Compound & System & Method & Remark & Result \\
\hline
gas-phase reaction P(NH2)3 → P(NH2)2 + NH2 & - & ωB97M-V//PBE0-D3(BJ) & not checked against measurements & BDE at 298 K 349.9 kJ/mol; Gibbs free energy change of the reaction at 298 K and 1 bar 298 kJ/mol; Gibbs free energy change of the reaction at 500 K and 1 bar 263 kJ/mol; Gibbs free energy change of the reaction at 700 K and 1 bar 229 kJ/mol \\
gas-phase protolysis NiCp2 + CH3OH → Ni(CH3O)Cp + CpH & - & transition-state theory with Eckart tunneling on ωB97M-V//ωB97X-D3(BJ) & this method missed its lab check on rates & log10 of the high-pressure-limit rate constant (cm³ molecule⁻¹ s⁻¹) at 100 °C -27.1; log10 of the high-pressure-limit rate constant (cm³ molecule⁻¹ s⁻¹) at 200 °C -24.3; log10 of the high-pressure-limit rate constant (cm³ molecule⁻¹ s⁻¹) at 300 °C -22.4; log10 of the high-pressure-limit rate constant (cm³ molecule⁻¹ s⁻¹) at 400 °C -21.0 \\
clean W(110) & reaction C6H13S* → C6H12 + SH* at a full inhibitor layer of hexanethiol (bound by HexSH → C6H13S* + ½ H2; 6.1 per nm²), slab cell with a surface area of 1.48 nm² & r²SCAN+rVV10 & the product isn't quite the equation's; the reference surface relaxed to a lower form & H-S distance of the bond formed in the reaction, in the product geometry 1.38 Å \\
Rh & Re-vacancy complex ($\mathrm{v_{Rh}}$–$\mathrm{Re_{Rh}}$), at the lowest point of the migration energy curve & RPBE & a rival form or path lies close; the same calculation in PBEsol missed its lab check & diagonal component of the isotropic elastic dipole tensor, P$_{11}$ = P$_{22}$ = P$_{33}$ (positive for lattice expansion) -6.5 eV \\
antipolar orthorhombic (Pbca) Hf0.5Zr0.5O2 & clamped to the polar phase's (111) plane at +3% biaxial strain, in its own lowest orientation, one quasi-random Hf16Zr16O64 cell & r²SCAN+rVV10 & not checked against measurements & film energy relative to the polar orthorhombic phase (Pca2_1) film 2.0 meV per formula unit \\
amorphous Si$_3$N$_4$ film surface with NH$_2$ and NH site densities of 4.3 and 4.3 nm⁻², respectively & reaction N-H* + Hf(NEtMe)4 → N-Hf(NEtMe)3* + HNEtMe (Hf(NEtMe)4 = tetrakis(ethylmethylamido)hafnium) at a full inhibitor layer of acetylacetone (enol) (bound by Hacac + NH2* → C5H7O2* + NH3; 3.4 per nm²), surface cell area 1.16 nm², p = 10 Pa & transition-state theory on rev-vdW-DF2//r²SCAN+rVV10 & not checked against measurements; from a constrained structure, not a true saddle; its edge-sharing tetrahedra may be unusually reactive; one patch of a glass that a learned potential made; the final products' energy is unknown; the slab has a lower form; with estimated vibrations & log10 of the net rate per site in s⁻¹ at 150 °C, for this reaction in the absence of competing ones -89.8; log10 of the net rate per site in s⁻¹ at 250 °C, for this reaction in the absence of competing ones -73.6; log10 of the net rate per site in s⁻¹ at 350 °C, for this reaction in the absence of competing ones -62.6 \\
a-In-Ga-O (cation ratio In:Ga = 2:1) & O atom (bonded to 3 In and 1 Ga; 2.61 Å from the defect) at interstitial H (charge -1; as H on metal; nearest metals In at 1.9 Å, In at 1.9 Å, Ga at 2.5 Å, Ga at 2.6 Å and In at 3.2 Å) & LAK on r²SCAN geometries & such values missed their lab check; a learned potential made the glass; usually not the lowest form at this charge; includes a lasting rearrangement of the glass & C_Q(¹⁷O) -2.51 MHz \\
F-43m 3C-SiC with N impurities filling 3.7% of the C sites (N_N = 1.8×10²¹ cm⁻³) & neutral dopants on a regular lattice, r2SCAN cell of the dopant-free crystal & r2SCAN & the same calculation in HSE06 missed its lab check & [m$_{opt}$(SOC) − m$_{opt}$(no SOC)]/m$_{opt}$(no SOC) for the rigid-band pristine host with the same number of electrons 0.0 % \\
amorphous In-Ga-Zn-O (In:Ga:Zn = 1:3:2) & Ga atom (bonded to 4 O; to 6 O without the defect; 2.21 Å from the defect) at an O vacancy holding one H (charge -1; as H on metal; the missing O was bonded to 2 In, 1 Ga and 1 Zn; nearest metals In at 2.0 Å, In at 2.2 Å, Ga at 2.2 Å, Zn at 2.3 Å and Ga at 3.5 Å) & r2SCAN & not checked against measurements; a learned potential made the glass; metals trap two of the electrons, and in HSE06 such forms are almost never as stable as charge +1; without the cell's charged background, about 0.2 eV higher per unit of positive charge; with the core hole its sign may differ & ΔE$_B$(Ga 1s, initial state) with respect to the pristine-film Ga average 0.00 eV; initial-state ΔBE(Ga 1s) vs. the same atom without the defect 0.45 eV \\
low-density non-crystalline InGaZnO$_4$ (mass density 5.24 g/cm³) & Zn atom (bonded to 4 O; 2.94 Å from the defect) at an O vacancy holding one H (charge +1; as H on metal; the missing O was bonded to 1 In, 1 Ga and 1 Zn; nearest metals Ga at 1.6 Å, Zn at 2.1 Å, In at 2.5 Å, Zn at 3.0 Å and In at 3.6 Å) & LAK on r²SCAN geometries & such values missed their lab check; a learned potential made the glass & C_Q(⁶⁷Zn) 27.0 MHz \\
Si & substitutional Rh atom ($\mathrm{Rh_{Si}}$), total spin moment of 1 μB in the 0 charge state and 0 μB in the -1 charge state & r2SCAN & from an extrapolated curve; such barriers missed their lab check, and real ones can be far lower & classical barrier for hole capture at charge state -1 (configuration-coordinate diagram) 0.60 eV \\
amorphous In-Ga oxide (In:Ga = 3:1) & In atom (bonded to 5 O; to 6 O without the defect; 2.28 Å from the defect) at an O vacancy (charge 0; the missing O was bonded to 4 In; nearest metals In at 1.9 Å, In at 2.1 Å, In at 2.3 Å, In at 3.0 Å and Ga at 3.2 Å) & r2SCAN & such values missed their lab check, which had only other elements; a learned potential made the glass; it may ionize in a larger cell & ¹¹⁵In NMR quadrupolar coupling parameter C_Q 119 MHz; EFG asymmetry parameter η 0.82 \\